First-principles data

Task: estimate the DFT (PBEsol) result for Al2GaNAs2 [P3m1].
Answer: electronic DOS in a window of about ±0.2 eV centered on the Fermi energy 0.103 states/eV per atom

Task: estimate the DFT (PBE) result for In₂NP [R3m, no. 160].
Answer: mass density 5.428 g cm⁻³, average nearest-neighbor distance 2.296 angstrom, lattice constant a 3.877 angstrom, c 19.36 angstrom and average distance from the In site to the atoms in its nearest-neighbour shell 2.344 angstrom

Task: estimate the DFT (PBE) result for Li₂TaNbO₆ [R3, no. 146] (sheared by +2.25% between the [112̄0] and [0001] axes).
Answer: average nearest-neighbor distance 1.933 angstrom, minimum distance from Ta to its nearest neighbors 1.899 angstrom and distance from Ta to its farthest first-shell neighbor 2.154 angstrom

Task: estimate the DFT (PBE) result for Hf₄Co₇Ge₆ [Im3̄m, no. 229] (+2.4% equibiaxial strain in (110)) (remark: doubtful: the average over energy may be far from the value at the Fermi level itself, and can even change the other way).
Answer: electronic DOS in a window of about ±0.4 eV centered on the Fermi energy 0.479 states/eV per atom

Task: estimate the DFT-LDA result for Sr₂HfTiO₆ [Amm2, no. 38] (sheared by +3.6% between the [001] and [100] axes) (remark: doubtful).
Answer: hole conductivity effective mass (directional harmonic mean) 1.335 mₑ

Q: What does HSE06@PBE give for LaLuF₆ [P2/m, no. 10] (under uniaxial strain of +1.6% in the [010] direction) (remark: doubtful: the result may have an error that comes from the set-up or the analysis)?
A: The theoretical band gap is 11.0 eV.

Q: What does LAK give for copper monoxide (CuO) [Cmce, no. 64]?
A: The theoretical band gap is 0.0 eV.

Task: estimate the DFT (PBE) result for monoclinic hafnium(IV) oxide.
Answer: CBM effective mass 1.48 mₑ

Task: estimate the vdW-DF2 result for ordered Mg₀.₄Zn₀.₆O [R3m, no. 160] (at 6 GPa).
Answer: average volume per atom 12 Å^3/atom

Task: estimate the HSE06@PBE result for calcite-type aluminium orthoborate.
Answer: theoretical direct gap Eg,dir 8.028 eV

Q: What does LAK give for A15 Nb₃Pb [Pm3̄n, no. 223] (remark: doubtful: the average over energy may be far from the value at the Fermi level itself, and can even change the other way)?
A: The electronic DOS in a window of about ±0.2 eV centered on the Fermi energy is 1.229 states/eV per atom.

Q: What does DFT (PBEsol) give for LiPb [Fd3̄m, no. 227]?
A: The mass density is 7.232 g cm⁻³, the average nearest-neighbor distance is 3.173 angstrom, the lattice constant a is 7.327 angstrom and the average distance from the Pb site to its 8 nearest neighbors is 3.173 angstrom.

Q: What does SCAN give for B₂AlAs₃ [P3m1, no. 156] (remark: doubtful: it includes the strain energy of another functional's geometry)?
A: The formation energy is -0.1 eV/atom.

Q: What does DFT (PBEsol) give for VRe₂Sn [Ama2, no. 40] (remark: doubtful: it includes the strain energy of another functional's geometry)?
A: The formation energy is 0.2 eV/atom.

Task: estimate the r2SCAN meta-GGA result for Li₅MnCo₄O₁₀ [C2/m, no. 12].
Answer: magnetic moment per atom 0.2 μ_B/atom

Task: estimate the PBE+U result for Ho₃Gd₂Mn₁₅ [R3̄m, no. 166].
Answer: average volume per atom 17 Å^3/atom